compound & space group & system & functional & remark & result \\
\hline
slab model of the orthorhombic Pca21 ZrO2 (011) surface (free-standing, 8 cation layers) & - & polar axis along c, 1×2 cell, OH⁻ added to the positive face and H⁺ to the negative face, 1 of each per 76 Å² cell & PBEsol on r2SCAN+rVV10 geometries & not checked against measurements; includes the effect of the field from its faces' net charge; the bare film is only metastable & ΔE_rxn per pair of charges added to the faces (clean-slab reference, H2O consumed, exothermic if negative) -2.989 eV \\
Ge (Fd-3m) doped with 1.56 at.% substitutional V (6.8×10²⁰ cm⁻³) & - & periodically repeated neutral dopants, lattice constants fixed at the undoped r2SCAN values, no SOC, L-point conduction band edge & TASK on r2SCAN geometries & not checked against measurements & Fermi level depth below the valence band maximum (undoped host, rigid-band approximation, same hole concentration) 0.361 eV; rigid-band DOS at EF of the host at the same p-type carrier concentration 3.1e+21 per eV per cm³ \\
monoclinic indium gallium zinc oxide & P2/m & vanadium substituting for Ga, Ga and Zn ordered in rows, charge 0, spin 1, about Cs symmetry, nucleus: Zn with 4 O at 1.98 to 2.00 Å, 3.18 Å from the atom with the most spin, mean of 2 alike & HSE06 & the isotropic part lacks core polarization & smallest-magnitude principal value of the ⁶⁷Zn hyperfine tensor 3.88 MHz; middle ⁶⁷Zn A-tensor principal value (ordered by magnitude) 3.90 MHz; principal component of A(⁶⁷Zn) with the largest absolute value 4.42 MHz \\
HfO2/SiO2 on (001) Si0.75Ge0.25 coherently strained to silicon & - & Si atom (bonded to 1 H at 1.48 Å, 2 Si at 2.32 to 2.33 Å and 1 Ge at 2.38 Å; bonded to the added H; 1.6 Å into the Si0.75Ge0.25 from the Si0.75Ge0.25/SiO2 interface at the channel's upper face) at a Si vacancy with added 2 H (charge -1; spin moment 1 μB; 2.5 Å into the Si0.75Ge0.25 from the Si0.75Ge0.25/SiO2 interface at the channel's upper face) in a stack & r2SCAN ΔSCF on HSE06 geometries & atoms' shifts narrowly missed their lab check; one small model of the interface; the alloy is an ordered stand-in; the mean of any spin-split line; the frozen core made Si's shifts 12% too large in test molecules & ΔBE(Si 2p) vs. the interior average of defect-free Si0.75Ge0.25 -0.40 eV \\
gaseous B(CH3)2(NH2) & - & - & ωB97X-D3(BJ) & - & molecular dipole moment 1.16 D \\
a free-standing (001) film of 6 cation layers cut from polar orthorhombic (Pca21) Hf0.5Zr0.5O2 & - & polar axis c, Hf and Zr in alternate planes, 1×2 cell, with 2 × (OH⁻ added on the positive face and H⁺ added on the negative face), doped with 2 Nd for Hf and 1 O vacancy per 53 Å² cell, dopants in the outermost cation layer at the polarization's positive face & LDA on r2SCAN+rVV10 geometries & not checked against measurements; includes a lasting rearrangement of the host; sensitive to the arrangement of H & vacuum-level offset of the doped film minus that of the undoped film (positively polarized surface relative to negatively polarized surface) -0.37 eV \\
single Re atom adsorbed on a suspended 2H-MoS2 monolayer & - & - & HSE06 & the same atoms are lower as another defect; not checked against measurements & binding energy of the free neutral atom to the sheet (positive if bound) 0.98 eV \\
glassy HfF4 & - & ligand transfer F* + TiCl4 → Cl* + TiFCl3, which hands Cl to a top Hf atom (originally bonded to 6 F), cell area 1.39 nm² & RPBE//r2SCAN+rVV10 & not checked against measurements; one site of one small amorphous model & energy of the most stable bound configuration located relative to reactants at infinite separation 0.76 eV; reaction energy from the most strongly bound state found to the separated products -0.68 eV \\
SiH4 adsorbed on Mo(110) with an I precoverage of 6.2 nm⁻² & - & A = 1.12 nm² & rev-vdW-DF2 & the layer rearranges into a higher form than its reference, and a lower one may exist; it may split as it lands & nearest surface Mo distance from adsorbate Si 2.48 Å; nearest surface Mo distance from adsorbate H 1.79 Å; longest Si-H bond length in the adsorbate 1.73 Å \\
wurtzite aluminium nitride & - & Fe substituting for Al (Fe(Al)), neutral charge state, spin magnetic moment 5 μB & PBEsol (partly with r2SCAN force constants) + T-matrix & not checked against measurements; leaves out scattering by the defect's spin or reorientation & lowest phonon resonance frequency (sharp or broad resonance) in the scattering phase shifts 5.9 THz \\
adsorbed C2H5 on Al/Cu-terminated η2-CuAl(001), axes b < c < a & - & A = 1.23 nm² & r2SCAN+rVV10//rev-vdW-DF2 & not checked against measurements & E_form per adsorbate (mean, 6.5 nm⁻², reference states CH4(g), H2(g)) 1.17 eV; E_form per adsorbate (mean, 8.1 nm⁻², reference states CH4(g), H2(g)) 1.38 eV \\
TaB2 & P6/mmm & added Na atom, having taken the site of one B, which it pushed off & r2SCAN & - & local magnetic moment on Na 0 μ_B; trace of the relaxation volume tensor 23.7 Å3; d_min(Na-B) 2.06 Å; d_min(Na-Ta) 2.60 Å \\
amorphous In-Ga-Zn oxide (In:Ga:Zn = 4:2:3) & - & Zn atom (neighbours O at 1.89, 2.00, 2.02 and 2.03 Å; nearest metal Zn at 2.76 Å; 5.36 Å from the defect) at an O vacancy holding one H (charge 0; as H on metal; the missing O was bonded to 2 In and 2 Zn; nearest metals In at 1.9 Å, Zn at 2.2 Å, In at 2.3 Å, Zn at 2.3 Å and In at 3.3 Å) & HSE06 on r2SCAN geometries & not checked against measurements; a learned potential made the glass; the isotropic part lacks core polarization; this form is never the stable one in HSE06 & contact hyperfine coupling to the Zn-67 nucleus 6.9 MHz; smallest-magnitude principal value of the ⁶⁷Zn hyperfine tensor 6.4 MHz; ⁶⁷Zn HFC tensor principal value of intermediate magnitude 6.6 MHz; ⁶⁷Zn hyperfine coupling Azz (largest-magnitude principal value) 7.7 MHz \\
amorphous InZnO_x (In/Zn = 1/2) & - & O atom (bonded to 4 Zn; to 3 Zn without the defect; 3.94 Å from the defect) at an O vacancy with one H 4.2 Å away (charge -1; as H on metal; the missing O was bonded to 2 In and 2 Zn; the metals nearest to the vacant site are In at 1.6 Å, Zn at 2.0 Å, Zn at 2.5 Å, In at 3.1 Å and Zn at 3.3 Å) & HSE06 on r2SCAN geometries & such values missed their lab check; a learned potential made the glass; it may ionize in a larger cell; metals trap two of the electrons, and in HSE06 such forms are almost never as stable as charge +1 & ¹⁷O C_Q 3.56 MHz \\
reaction cyclo[C(CH3)CH2CH2CHCH]* → MeCpH* + H* on Rh(100) & - & MeCpH: 1-methylcyclopentadiene & rev-vdW-DF2 & this method missed its lab check & transition-state energy relative to the adsorbed reactant 0.20 eV \\
the reaction AlCl* → Al* + Cl* on Al/Rh-terminated RhAl(110) precovered with 7.9 P per nm² & - & 1.01 nm² cell & harmonic transition-state theory on r2SCAN+rVV10//rev-vdW-DF2 & the same calculation in rev-vdW-DF2 missed its lab check on clean surfaces' barriers; the layer has a lower arrangement that the search missed; the barrier may be too high, as the path starts above the reactants' lowest state; the surface itself rearranges; counts from the reactant's rearranged layer; the top may be too high, as its layer is in a higher form than the reactant's; the search may have missed a lower arrangement of the layer & log10 of the reactive sticking probability at 300 °C -1.5 \\
cassiterite (stannic oxide) & - & F–In complex (F(O)–In(Sn)), charge +1, spin 1/2, about Cs symmetry, nucleus: Sn with 6 O at 2.05 to 2.08 Å, 4.87 Å from the atom with the most spin, mean of 2 alike & HSE06 & the isotropic part lacks core polarization & A(¹¹⁹Sn) principal value (smallest in magnitude) 12.2 MHz; intermediate-magnitude principal component of the tin-119 hyperfine interaction 14.6 MHz; principal ¹¹⁹Sn hyperfine coupling constant of largest magnitude 14.6 MHz \\
Ge(111), with one H on each top Ge atom & - & etch step (*Ge)3GeF + HF(g) + NH3(g) → (*Ge)2GeF2 + *GeH + NH3(g) (HF breaking the Ge-Ge back bond, with NH3 as the proton's relay), 1.25 nm² cell & HSE06-D3(BJ)//r2SCAN+rVV10 & not checked against measurements & ΔE (separated reactants → separated products) 0.46 eV \\
amorphous InZnO_x (In/Zn = 1/3) & - & H that isn't a hydroxyl's at an O vacancy holding one H (charge 0; with one electron trapped on metals) & HSE06 on r2SCAN geometries & not checked against measurements; a learned potential made the glass; such forms are almost never the stable ones; most sites may ionize in a larger cell; some sites aren't minima in HSE06 & site-averaged isotropic hyperfine constant of ¹H (4 sites) 68 MHz; A_iso(¹H) (min. of 4 sites) 6.0 MHz; max. a_iso(¹H) over 4 sites 151 MHz; 1σ spread in A_iso(¹H) across 4 sites 71 MHz \\
gaseous trisilane (Si3H8) & - & Si atom (bonded to 2 H and 2 Si), isolated, in vacuum & all-electron r2SCAN ΔSCF on r2SCAN+rVV10 geometries & - & Si 2p3/2 BE shift from Si with 4 bonded H neighbors in SiH4 vapor -0.91 eV \\
BaTiO3 (perovskite, 8 f.u. cell, 1 Zn in place of Ti, 2 La in place of Ba) & - & stress-free monoclinic Cm phase, most stable ordering found, pseudocubic frame with a ≤ b ≤ c & PBEsol on r2SCAN+rVV10 geometries & not checked against measurements & average a-axis dynamical effective charge of barium 2.80 e; mean Ba BEC along b 2.86 e; average c-axis Born charge of barium 2.86 e; average a-axis dynamical effective charge of lanthanum 4.45 e; mean La BEC along b 4.22 e; average c-axis Born charge of lanthanum 4.22 e \\
amorphous InGaO_x (In/Ga = 1/2) & - & O atom (bonded to 3 Ga; 3.96 Å from the defect) at interstitial H (charge -1; as a hydroxyl; nearest metals Ga at 2.4 Å, Ga at 2.4 Å, Ga at 2.5 Å, Ga at 2.7 Å and In at 2.9 Å) & r2SCAN & not checked against measurements; a learned potential made the glass; metals trap two of the electrons, and in HSE06 such forms are almost never as stable as charge +1; includes a lasting rearrangement of the glass; without the cell's charged background, about 0.2 eV higher per unit of positive charge; with the core hole its sign may differ & initial-state ΔBE(O 1s) vs. the O mean in the defect-free film 0.40 eV; change in the atom's initial-state O 1s binding energy on introducing the defect -0.08 eV \\
hydroxylated α-cristobalite SiO2(101) (single silanols, 4.9 OH/nm²) & - & band of the torsion of OH bonded to Si (mixed with the bend of MoH bonded to two N and O; the 2nd highest in wavenumber of 3 such; one mode per cell) at the reacting site after the step O-Mo(NMe2)3* → O-MoH(NMe2)2* + MeN=CH2 (earlier: Mo(NMe2)4 binds at O-H and loses NMe2 as HNMe2), simulation cell of 1.6 nm² & r2SCAN+rVV10 & not checked against measurements; the product may have lower forms & absolute IR intensity A per cell (E-field perpendicular to the surface) 0.0 km/mol \\
cubic yttrium(III) oxide & - & Al–Zr complex (Al(Y)–Zr(Y)), charge +1, on the Y site with 6 O at 2.28 Å and the Y site with 6 O at 2.25 to 2.33 Å, atom: O with 1 Zr at 2.05 Å and 2 Y at 2.22 to 2.26 Å, 2.1 Å from the defect & HSE06 ΔSCF on r2SCAN geometries & such values missed their lab check & change in oxygen 1s binding energy from its perfect-crystal value 0.06 eV \\